Cd2FeClBr5 (P3m1); HSE06; net spin moment: 0.44 μB per atom
Li2Co3F8 (R-3m), at 2 GPa; rev-vdW-DF2; net spin moment: 0.69 μB per atom